trigonal Pd₂AuTe₆ in P-31m by PET-OMAD-S (machine-learned potential) → shear modulus (Hill average) 29.82 GPa, Young's modulus (Hill average) 78.75 GPa, elastic constant C11 124.0 GPa, elastic constant C12 50.26 GPa, elastic constant C13 57.55 GPa, elastic constant C33 87.33 GPa
Rb2TiWN4 in I-4 by MACE-MPA-0 (machine-learned potential) (remark: doubtful: the cell is unstable against strain in DFT) → shear modulus (Hill average) 9.19 GPa, Young's modulus (Hill average) 26.13 GPa, elastic constant C11 94.76 GPa, elastic constant C12 23.47 GPa, elastic constant C13 48.40 GPa, elastic constant C33 68.93 GPa
GaBSb2 in R3m by PET-OMat-S (machine-learned potential) → shear modulus (Hill average) 35.07 GPa, Young's modulus (Hill average) 88.47 GPa, elastic constant C11 106.3 GPa, elastic constant C12 30.94 GPa, elastic constant C13 37.64 GPa, elastic constant C33 135.6 GPa
AuInS2 in Pna21 by PET-OMat-S (machine-learned potential) → shear modulus (Hill average) 12.45 GPa, Young's modulus (Hill average) 30.66 GPa, Poisson's ratio (Hill average) 0.231, longitudinal speed of sound in a polycrystal 2.454 km/s, transverse speed of sound in a polycrystal 1.451 km/s, elastic Debye temperature 160.7 K
trigonal BaTaIrO₆ in P312 by MACE-MPA-0 (machine-learned potential) → shear modulus (Hill average) 31.16 GPa, Young's modulus (Hill average) 83.08 GPa, elastic constant C11 149.2 GPa, elastic constant C12 75.11 GPa, elastic constant C13 54.80 GPa, elastic constant C33 101.3 GPa
orthorhombic Pb₂SnS₃ in Immm, starting from the Immm structure by PBEsol → shear modulus (Hill average) 33.09 GPa, Young's modulus (Hill average) 83.94 GPa, Poisson's ratio (Hill average) 0.269, longitudinal speed of sound in a polycrystal 3.873 km/s, transverse speed of sound in a polycrystal 2.179 km/s, elastic Debye temperature 246.9 K
monoclinic Ag₂HgGeSe₃Te in Cm by PET-OMat-S (machine-learned potential) → shear modulus (Hill average) 13.62 GPa, Young's modulus (Hill average) 36.81 GPa, Poisson's ratio (Hill average) 0.351, longitudinal speed of sound in a polycrystal 3.113 km/s, transverse speed of sound in a polycrystal 1.490 km/s, elastic Debye temperature 162.6 K
Cd2SnGeBi4 in Ama2 by MACE-MPA-0 (machine-learned potential) → shear modulus (Hill average) 4.76 GPa, Young's modulus (Hill average) 13.58 GPa, Poisson's ratio (Hill average) 0.428, longitudinal speed of sound in a polycrystal 2.340 km/s, transverse speed of sound in a polycrystal 0.831 km/s, elastic Debye temperature 83.81 K
Ti5Mo4Ir in P4/mmm by MACE-MPA-0 (machine-learned potential) → shear modulus (Hill average) 25.38 GPa, Young's modulus (Hill average) 72.03 GPa, elastic constant C11 203.8 GPa, elastic constant C12 128.8 GPa, elastic constant C13 107.9 GPa, elastic constant C33 233.1 GPa
tetragonal Ce₂SnO in P4/nmm by SevenNet-0 (machine-learned potential) → shear modulus (Hill average) 23.37 GPa, Young's modulus (Hill average) 62.81 GPa, elastic constant C11 104.0 GPa, elastic constant C12 65.81 GPa, elastic constant C13 31.64 GPa, elastic constant C33 136.7 GPa
monoclinic NbNi₃ in P2₁/m by MACE-MPA-0 (machine-learned potential) → shear modulus (Hill average) 97.20 GPa, Young's modulus (Hill average) 254.5 GPa, Poisson's ratio (Hill average) 0.309, longitudinal speed of sound in a polycrystal 6.280 km/s, transverse speed of sound in a polycrystal 3.300 km/s, elastic Debye temperature 473.3 K
Cd2Zn3S2Se3 in Imm2 by PET-OMat-S (machine-learned potential) → shear modulus (Hill average) 22.53 GPa, Young's modulus (Hill average) 59.46 GPa, Poisson's ratio (Hill average) 0.319, longitudinal speed of sound in a polycrystal 4.165 km/s, transverse speed of sound in a polycrystal 2.146 km/s, elastic Debye temperature 246.3 K
SrScIr2Ga2 in P-3m1 by SevenNet-l3i5 (machine-learned potential) → shear modulus (Hill average) 24.86 GPa, Young's modulus (Hill average) 67.35 GPa, elastic constant C11 135.9 GPa, elastic constant C12 78.47 GPa, elastic constant C13 48.15 GPa, elastic constant C33 96.76 GPa
orthorhombic Mn₂HgS₂Te in Imm2 by MACE-MPA-0 (machine-learned potential) (remark: not the ground state) → shear modulus (Hill average) 12.78 GPa, Young's modulus (Hill average) 34.46 GPa, Poisson's ratio (Hill average) 0.348, longitudinal speed of sound in a polycrystal 3.243 km/s, transverse speed of sound in a polycrystal 1.567 km/s, elastic Debye temperature 175.4 K
Sn7Ge7Si2 in P3m1 by SevenNet-l3i5 (machine-learned potential) → shear modulus (Hill average) 18.34 GPa, Young's modulus (Hill average) 49.26 GPa, elastic constant C11 75.97 GPa, elastic constant C12 37.89 GPa, elastic constant C13 39.10 GPa, elastic constant C33 86.32 GPa
monoclinic ScHf₂VC₄ in P2/m by PET-OMAD-S (machine-learned potential) → shear modulus (Hill average) 167.6 GPa, Young's modulus (Hill average) 405.0 GPa, Poisson's ratio (Hill average) 0.208, longitudinal speed of sound in a polycrystal 7.015 km/s, transverse speed of sound in a polycrystal 4.258 km/s, elastic Debye temperature 625.1 K